r2SCAN meta-GGA run on largely disordered IrPb on amorphous Al2O3 (remark: a learned potential made the glass) finished: metal work function after separation from the dielectric = 3.925 eV, unrelaxed work of adhesion = 0.529 J/m^2
r²SCAN+rVV10 run on P63/mmc Nb2AlC(0001) covered by Fm-3m nickel disilicide (110) finished: work of interfacial separation = 4.43 J/m^2, shortest interatomic distance across the interface = 2.51 angstrom, ΔΦ (film relative to the substrate) = -0.08 eV
r2SCAN meta-GGA run on crystalline Ni3Ag on top of amorphous alumina (remark: a learned potential made the glass) finished: metal work function after separation from the dielectric = 4.599 eV, unrelaxed work of adhesion = 0.945 J/m^2
r²SCAN+rVV10 run on P4/mmm NbRu(101) covered by Fm-3m holmium monotelluride (100) finished: work of interfacial separation = 2.11 J/m^2, shortest interatomic distance across the interface = 2.65 angstrom, ΔΦ (film relative to the substrate) = -1.20 eV
r²SCAN+rVV10 run on R-3m RbNdS2(0001) covered by Fm-3m copper(111) finished: shortest interatomic distance across the interface = 3.34 angstrom, interface dipole barrier = 2.87 eV
r2SCAN meta-GGA run on YIr2/AlGaN2(10-10) interface finished: specific interfacial energy = 1.16 J/m^2
r²SCAN+rVV10 run on Pm-3m potassium magnesium fluoride (100) covered by I4/mmm zirconium dihydride (101) (remark: this method failed a lab check: work of separation) finished: work of interfacial separation = 0.62 J/m^2
r²SCAN+rVV10 run on P63/mmc Hf2S(0001) on Pnma Sr3SiO(010) finished: shortest interatomic distance across the interface = 1.97 angstrom, interface dipole barrier = 1.98 eV
r²SCAN+rVV10 with HSE06 band edges run on P63/mcm Hf5Ge3(10-11)/Pnma BaCu2S2(001) interface (remark: this method failed a lab check: a barrier's change between two metals on one substrate) finished: n-SBH = 1.49 eV, p-SBH = 0.54 eV
r²SCAN+rVV10 run on Fm-3m SrF2(110) on R-3c RhF3(10-14) finished: work of interfacial separation = 1.63 J/m^2, shortest interatomic distance across the interface = 1.96 angstrom, interface dipole barrier = -2.21 eV
r²SCAN+rVV10 run on Pnnm ruthenium diphosphide (101) covered by I4/mmm Y2BiO2(001) (remark: this method failed a lab check: work of separation) finished: work of interfacial separation = 3.28 J/m^2
r2SCAN meta-GGA run on largely disordered La3Ru on amorphous ZrO2 with 2 O/nm² between them (remark: a learned potential made the glass; this method failed its lab check) finished: EWF = 3.558 eV
r²SCAN+rVV10 with HSE06 band edges run on P6/mmm hafnium diboride (10-11)/R-3c zinc carbonate (10-14) interface (remark: this method failed a lab check: a barrier's change between two metals on one substrate) finished: n-SBH = 2.19 eV, p-SBH = 3.65 eV
r²SCAN with HSE06 band edges run on beryllium/gallium nitride (0001) interface (remark: this method failed its lab check) finished: n-SBH = 1.16 eV, p-SBH = 2.00 eV
r2SCAN meta-GGA run on IrSn on InP(001) finished: specific interfacial energy = 0.76 J/m^2
r²SCAN with HSE06's opening run on amorphous-SiO2/mostly crystalline HfO2 interface with an oxide layer of W and Pb in a 75:25 ratio (remark: a learned potential made the glass) finished: calculated slab band gap = 3.788 eV